First-principles data

DFT-r2SCAN gives Ni2PtCo3Fe6 in P4/mmm an electronic density of states near the Fermi level (within about 0.4 eV) of 0.663 states/eV per atom, a spin polarization around the Fermi energy of -58.13 % and a largest local spin magnetic moment μ_spin of 3.044 μB.
r2SCAN+rVV10 gives the point defect Ag_Cu in Cu3LaO4 in Pm-3n (1/12 substitution) an electronic density of states near the Fermi level (within about 0.4 eV) of 0.374 states/eV per atom.
HSE03 predicts that Au substituting for Cu (site 5 of 5) in PtCu5 in Cm (1 in 30) has an electronic density of states near the Fermi level (within about 0.4 eV) of 0.281 states/eV per atom.
DFT-r2SCAN gives a neutral As interstitial in SrRh6SiAs3 in P-6m2 (33-atom cell) an electronic density of states near the Fermi level (within about 0.4 eV) of 0.429 states/eV per atom.
MVS predicts that Ru7Sc4Ge6 in Im-3m has an electronic density of states near the Fermi level (within about 0.4 eV) of 0.705 states/eV per atom.
MS-B86bl predicts that the point defect Bi_Sn (site 1 of 2) in Sn6Ru4Y in I-42m (1/18 substitution) has an electronic density of states near the Fermi level (within about 0.4 eV) of 0.526 states/eV per atom.
r2SCAN+SOC predicts that a neutral Pt vacancy (site 1 of 3) in PdPt3Ge2 in Pmc21 (24-atom cell) has an electronic density of states near the Fermi level (within about 0.4 eV) of 0.225 states/eV per atom.
r2SCAN+rVV10 predicts that a neutral N-on-C antisite in CoCN2 in P63/mmc (32-atom cell) has an electronic density of states near the Fermi level (within about 0.4 eV) of 0.318 states/eV per atom.
DFT-r2SCAN gives the point defect Ga_Ni (next to 4 Ni, 4 Pd and 4 Pt) in Ni4Pd2PtFe in Pmmm (1/16 substitution) an electronic density of states near the Fermi level (within about 0.4 eV) of 0.839 states/eV per atom, a spin polarization around the Fermi energy of -64.17 % and a largest local spin magnetic moment μ_spin of 3.312 μB.
DFT-r2SCAN gives the point defect Al_B in Cu2Rh4Sc2B in I4/mmm (1/4 substitution) an electronic density of states near the Fermi level (within about 0.4 eV) of 0.346 states/eV per atom.
DFT-PBEsol predicts that the point defect Vac_Mo⁰ (site 2 of 5) in ordered W0.75Mo1.25N in Pmm2 (cell size N_atoms = 24) has an electronic density of states near the Fermi level (within about 0.4 eV) of 0.524 states/eV per atom.
r2SCAN+SOC predicts that La9Al3N2 in P-3m1 has an electronic density of states near the Fermi level (within about 0.4 eV) of 0.808 states/eV per atom.
DFT-r2SCAN predicts that Nb2Hf2CN3 in P4/mmm has an electronic density of states near the Fermi level (within about 0.4 eV) of 0.402 states/eV per atom.
DFT-HSE06 predicts that the point defect Cd_Zn (site 1 of 3) in Zn5Pd4Rh in P4/mmm (1/20 substitution) has an electronic density of states near the Fermi level (within about 0.4 eV) of 0.206 states/eV per atom.
DFT-r2SCAN predicts that Fe substituting for Ti (6-fold site) in TiO in P-62m (1 in 18) (remark: doubtful: the average over energy may be far from the value at the Fermi level itself, and can even change the other way) has an electronic density of states near the Fermi level (within about 0.4 eV) of 0.166 states/eV per atom.
r2SCAN+D3(BJ) predicts that ZnAu4Sr2Si3 in P-4m2 has an electronic density of states near the Fermi level (within about 0.4 eV) of 0.366 states/eV per atom.
HSE12s gives a neutral Pd-on-Ta antisite in TaPdCu4 in F-43m (24-atom cell) an electronic density of states near the Fermi level (within about 0.4 eV) of 0.318 states/eV per atom.
DFT-r2SCAN predicts that the point defect Na_Ru in Ru2B3 in P6_3/mmc (1/16 substitution) has an electronic density of states near the Fermi level (within about 0.4 eV) of 0.196 states/eV per atom.
DFT-r2SCAN gives the point defect Pt_W⁰ (next to 4 Ni and 8 W) in NiPtW6 in P4/mmm (cell size N_atoms = 32) an electronic density of states near the Fermi level (within about 0.4 eV) of 0.697 states/eV per atom.
vdW-DF3-opt2 gives BiSc8Sb3S4 in Fmm2 an electronic density of states near the Fermi level (within about 0.4 eV) of 0.516 states/eV per atom and an E_mix (ref. Sc2SbS and Sc2BiS, both Pmmn) of 1.840 meV per atom.
GFN1-xTB (tight binding) predicts that the point defect Sb_S (site 1 of 6) in MoWNbS6 in P3m1 (1/24 substitution) (remark: doubtful: it relaxed to a cell whose proportions differ from the given one's by over 8%) has an electronic density of states near the Fermi level (within about 0.4 eV) of 0.433 states/eV per atom.
BEEF-vdW gives the point defect Vac_Pt⁰ (site 1 of 4) in Cu2Pt9W in P4/mmm (cell size N_atoms = 48) an electronic density of states near the Fermi level (within about 0.4 eV) of 0.916 states/eV per atom.
DFT (LDA) gives the point defect Vac_Ge⁰ (4-fold site) in RhSrGe3 in I4mm (cell size N_atoms = 25) an electronic density of states near the Fermi level (within about 0.4 eV) of 0.436 states/eV per atom.
r2SCAN+D3(BJ)-ATM predicts that Zr2Ti3NbN6 in P3m1 has an electronic density of states near the Fermi level (within about 0.4 eV) of 0.389 states/eV per atom.